Computed values

* tetragonal zinc hafnium nitride ZnHfN2 [I41/amd]: r2SCAN C11 405 GPa, C12 209 GPa, C13 146 GPa, C33 163 GPa, C44 127 GPa, C66 160 GPa
* CaMg4S5 [C2/m]: r2SCAN EFG tensor eigenvalue Vzz for Ca 0.46 ×10²¹ V/m², asymmetry parameter of the electric field gradient at Ca 0.49, unsigned quadrupole coupling constant (QCC) of Ca 0.453 MHz, Ca NQR frequency ν_NQR (highest line) 0.095 MHz